First-principles data

Q: What does DFT-HSE06 give for CaBr4 (R-3m)?
A: The theoretical min. direct gap is 2.80 eV.

Task: estimate the DFT-HSE06 result for tetragonal Sr2NbMoO6 (#87).
Answer: theoretical min. direct gap 1.58 eV

Q: What does HSE06+D3 give for Hg2S (P3121)?
A: The theoretical min. direct gap is 1.19 eV, the bandgap calculated with spin–orbit coupling (SOC) is 0.98 eV, the mass per unit volume is 9.82 g/cm³ and the decomposition energy (negative if stable) is 47 meV per atom.

Q: What does DFT-HSE06 give for tetragonal Na2PbHfF8 (#82)?
A: The theoretical min. direct gap is 7.25 eV.